Q: What does PBE+D3(BJ) give for ordered Ge$_{0.9}$Si$_{0.1}$ in I$\bar{4}$m2 (+2.25% shear strain between [100] and [001])?
A: The lowest optical phonon at the zone centre (negative if imaginary) is 60.66 cm⁻¹.

Task: estimate the PBEsol result for rocksalt ZrN in Fm$\bar{3}$m (+0.8% biaxial strain in the (001) plane).
Answer: lowest optical phonon at the zone centre (negative if imaginary) 477.9 cm⁻¹

Q: What does PET-OMat-S (machine-learned potential) give for S in P3221?
A: The lowest optical phonon at the zone centre (negative if imaginary) is 27.71 cm⁻¹.

Task: estimate the MACE-MPA-0 (machine-learned potential) result for Ni$_{3}$Pt$_{3}$FeCr in P$\bar{4}$m2.
Answer: lowest optical phonon at the zone centre (negative if imaginary) 90.30 cm⁻¹

Task: estimate the PBEsol result for A7 Sb.
Answer: lowest optical phonon at the zone centre (negative if imaginary) 88.43 cm⁻¹

Q: What does PET-OMat-S (machine-learned potential) give for PtIrGeSi in Pm?
A: The lowest optical phonon at the zone centre (negative if imaginary) is 53.63 cm⁻¹.

Task: estimate the EAM (force field) result for hcp Ag in P63/mmc.
Answer: lowest optical phonon at the zone centre (negative if imaginary) 78.33 cm⁻¹

Task: estimate the PBE result for tetragonal BaTiO3 in P4mm (+3% biaxial strain in the (110) plane, other dimensions held).
Answer: lowest optical phonon at the zone centre (negative if imaginary) -210.5 cm⁻¹

Q: What does AM05 give for BaB6 in Pm-3m (-1.5% biaxial strain in the (111) plane)?
A: The lowest optical phonon at the zone centre (negative if imaginary) is 174.5 cm⁻¹.

Q: What does MACE-MPA-0+D3(BJ) (machine-learned potential) give for Al$_{2}$B$_{3}$N$_{4}$P in Imm2?
A: The lowest optical phonon at the zone centre (negative if imaginary) is 181.3 cm⁻¹.

Q: What does PBEsol give for NiAs$_{2}$ in Fm$\bar{3}$m (+1.5% uniaxial strain along [110])?
A: The lowest optical phonon at the zone centre (negative if imaginary) is 165.0 cm⁻¹.

Task: estimate the PET-OMAD-S (machine-learned potential) result for TaNbN2 in P3m1.
Answer: lowest optical phonon at the zone centre (negative if imaginary) 73.06 cm⁻¹

Q: What does PET-MAD-S 1.6 (machine-learned potential) give for MoAs in I41md?
A: The lowest optical phonon at the zone centre (negative if imaginary) is 123.9 cm⁻¹.

Task: estimate the PBE+D3(BJ) result for hexagonal GaTe in P6$_{3}$/mmc.
Answer: lowest optical phonon at the zone centre (negative if imaginary) 19.17 cm⁻¹

Task: estimate the GFN1-xTB (tight binding) result for ordered GaP$_{0.5}$As$_{0.5}$ in Pmn2$_{1}$ (+2% biaxial strain in the (001) plane).
Answer: lowest optical phonon at the zone centre (negative if imaginary) 64.31 cm⁻¹

Q: What does SevenNet-l3i5 (machine-learned potential) give for rutile CoF$_{2}$?
A: The lowest optical phonon at the zone centre (negative if imaginary) is 57.49 cm⁻¹.

Task: estimate the PBEsol result for AlGaPAs in R3m.
Answer: lowest optical phonon at the zone centre (negative if imaginary) 80.26 cm⁻¹

Task: estimate the PET-MAD-S 1.6 (machine-learned potential) result for Nb$_{2}$TaTiN$_{4}$ in P3m1.
Answer: lowest optical phonon at the zone centre (negative if imaginary) 104.5 cm⁻¹

Task: estimate the PET-OMat-S (machine-learned potential) result for NbTaAsN in Pc.
Answer: lowest optical phonon at the zone centre (negative if imaginary) 111.2 cm⁻¹

Q: What does SevenNet-l3i5 (machine-learned potential) give for SnZnO$_{3}$ in R32 (started as R32)?
A: The lowest optical phonon at the zone centre (negative if imaginary) is 80.33 cm⁻¹.

Task: estimate the GFN1-xTB (tight binding) result for Ge$_{7}$C in Pmn2$_{1}$.
Answer: lowest optical phonon at the zone centre (negative if imaginary) -104.3 cm⁻¹

Task: estimate the PET-OMAD-S (machine-learned potential) result for YAlN2 in C2/m.
Answer: lowest optical phonon at the zone centre (negative if imaginary) 152.2 cm⁻¹

Q: What does PBEsol give for GaAl4Sb5 in Imm2 (+1.5% biaxial strain in the (100) plane)?
A: The lowest optical phonon at the zone centre (negative if imaginary) is 48.51 cm⁻¹.

Task: estimate the PBEsol result for Cs$_{4}$SeS$_{4}$ in P$\bar{4}$3m (+1.5% biaxial strain in the (111) plane).
Answer: lowest optical phonon at the zone centre (negative if imaginary) 25.88 cm⁻¹, mean electronic relative permittivity 4.343 and long-wavelength refractive index (mean over directions) 2.084